Calculated properties

Formula & Case & Theory & Result \\
\hline
the third intermediate in the aqueous cleavage of the Ge-Ge bond of Ge(OGeH3)3-GeH3 (a cluster model of germanium under its native oxide) by F⁻ & 3 further explicit waters, etchant at 1 mol/L, associative path; at this point: with the bond broken and a new group on the center & B3LYP-D4/C-PCM & Ge-Ge distance (bond to the leaving group) 4.353 Å; Ge-F distance (new bond) 1.875 Å; angle between the new bond and the bond to the leaving group 136 degrees \\
second transition state in the aqueous oxidation of the Ge-Ge bond of Ge(OH)3-GeH3 (a cluster model of germanium) by H2O2 with HF & 3 further explicit waters, etchant at 1 mol/L, its parts already together, multistep oxidation; at this point: Ge-O forms, O-O breaks and 3 H transfers & B3LYP-D4/C-PCM & Ge-Ge distance (bond to the leaving group) 3.302 Å; magnitude of the imaginary frequency 489 cm-1; Ge-O distance (forming bond) 2.322 Å; angle between the forming bond and the bond to the leaving group 34 degrees \\
second intermediate in the aqueous cleavage of the Ge-Ge bond of Ge(OGeH3)3-GeH3 (a cluster model of germanium under its native oxide) by F⁻ & 3 further explicit waters, etchant at 1 mol/L, associative path; at this point: with the bond broken and a new group on the center & B3LYP-D4/C-PCM & Ge-Ge distance (bond to the leaving group) 4.220 Å; Ge-F distance (new bond) 1.772 Å; angle between the new bond and the bond to the leaving group 164 degrees \\